Calculated properties

Task: estimate the DFT (PBEsol) result for Cd3ZnSTe3 (11-20) [R3m] (8.8 Å film).
Answer: γ_surf 0.3 J/m²

Q: What does vdW-DF3-opt2 give for the (100) surface of MgY2Ga2 [P4/mbm] (14.6 Å film) (remark: doubtful: it includes the strain energy of another functional's geometry)?
A: The γ_surf is 1.5 J/m².

In experiments on Ag (Fm-3m), the mean surface energy is 1.1 J/m² (solid-vapour, at the melting point).
Task: estimate the r²SCAN+rVV10 result for Ag (3 1 1) [Fm-3m] (12.2 Å film) (remark: doubtful: it includes the strain energy of another functional's geometry).
Answer: γ_surf 1.3 J/m²

Q: What does HSE06 hybrid DFT give for Rb3Na2AuSb2 (10-10) [R-3m] (8.3 Å film) (remark: doubtful: it includes the strain energy of another functional's geometry)?
A: The γ_surf is 0.4 J/m².